Simulation summary

Q: What does RPBE//rev-vdW-DF2 give for CH₃C(C)C(CH)CH₃* dissociation to CH₃C(C)C(C)CH₃* + H* at the (10-11) surface of ruthenium (remark: not checked against measurements)?
A: The energy change of the surface reaction, each species adsorbed on its own is -0.47 eV.